The etch step (*Si)GeCl3 + H(g) → *Si• + GeHCl3(g) (H• breaking the last Ge-Si back bond, from the Ge side) on Si(111), with one H on each top Si atom (1.15 nm² cell) was studied in HSE06-D3(BJ)//r2SCAN+rVV10 (remark: this method missed its lab check on barriers; semilocal DFT tends to lower or remove radicals' barriers; the saddle covers only a later part of the step), where its energy of the TS referenced to the separated reactants equals 0.01 eV.
Within r2SCAN+rVV10, wurtzite BeO with Zn on 8.33% of the cation sites (stress-free, one quasi-random Be44Zn4O48 cell) (remark: not checked against measurements) is found to have a k_t² of 0.5 %.